Computed values

compound & system & method & remark & average tail tilt angle from the surface normal [degrees] \\
\hline
bare TiO$_2$(110) in the rutile structure & ordered monolayer of the alcohol C10H5F17O (R-OH → RO* + H*, R = 1H,1H,2H,2H-perfluorodecyl, H* on a surface anion), 2-molecule cell, 2.09 molecules/nm² & rev-vdW-DF2 & this kind of calculation missed its lab check; sensitive to the slab's thickness; such tilts were far too large & 60 \\
clean α-Al$_2$O$_3$(1-102) surface & ordered monolayer of the alcohol C4H10O (R-OH → RO* + H*, R = butyl, H* on a surface anion), 2-molecule cell, 2.74 molecules/nm² & rev-vdW-DF2 & this kind of calculation missed its lab check; such tilts were far too large; protons moved, so the layer isn't quite the equation's product & 94 \\
bare SnO$_2$(110) in the rutile structure & ordered monolayer of the carboxylic acid C8H8O2 (R-COOH → RCOO* + H*, R = benzyl, H* on a surface anion), 2-molecule cell, 3.11 molecules/nm² & rev-vdW-DF2 & this kind of calculation missed its lab check; sensitive to the slab's thickness; such tilts were far too large & 63.5 \\
bare tetragonal SrTiO3(001), SrO-ended & ordered monolayer of the amine C18H39N (R-NH2 → RNH2*, R = octadecyl), 3-molecule cell, 4.95 molecules/nm² & rev-vdW-DF2 & this kind of calculation missed its lab check; such tilts were far too large & 32.7 \\